Simulation summary

When the (100) surface of In4GaAs5 (I-4) (14.2 Å film) is calculated with GGA-PBEsol, the surface formation energy is 0.8 J/m². We ran PET-OMat-S (machine-learned potential) on the (110) surface of CoPdZn2 (P4/mmm) (4.1 Å film) and found that its surface formation energy is 1.2 J/m². When the (010) surface of Pt5NiGeSi2 (Amm2) (17.3 Å film) is calculated with HSE (remark: doubtful: it includes the strain energy of another functional's geometry), the surface formation energy is 1.7 J/m². When the (110) surface of SrMg3La2 (P4/mmm) (8.4 Å film) is calculated with HSE (remark: doubtful: it includes the strain energy of another functional's geometry), the surface formation energy is 0.7 J/m². We ran HSE on the (010) surface of In2Ga3P4As (Cm) (6.0 Å film) and found that its surface formation energy is 0.8 J/m². When the (100) surface of Sr2ScO3Cl (P4/nmm) (8.1 Å film) is calculated with HSE, the surface formation energy is 0.7 J/m². When the (110) surface of Pd4CuIn (C2/m) (10.4 Å film) is calculated with LDA (remark: doubtful: it includes the strain energy of another functional's geometry), the surface formation energy is 2.1 J/m². When the (010) surface of Mg2Cd2HgS5 (Cm) (8.2 Å film) is calculated with MACE-MPA-0 (machine-learned potential), the surface formation energy is 0.4 J/m².